DFT results

We ran r²SCAN on Zr2Ta3Ge4 (Pnma) and found that its formation enthalpy is -0.68 eV atom⁻¹. We ran r²SCAN on double perovskite Ba₂YBiO₆ and found that its mass per unit volume is 6.96 g/cm^3, its energy relative to the most stable decomposition products is 7 meV atom⁻¹ and its atomisation energy per atom is 5.40 eV atom⁻¹. We ran the study of doping limits (r2SCAN+rVV10, against HSE06's band edges) on CdZnGe₂Sb₄ (#82) and found that its E_CBM − E_pin for n-type doping is -0.05 eV, its lowest Fermi level attainable by p-type doping, referenced to the VBM is -0.33 eV and its doping limit (lesser of n-type and p-type) is -0.33 eV. When GaSe2 (P-1) is calculated with HSE06+D3, the mean atomic volume is 24.2 Å³ per atom.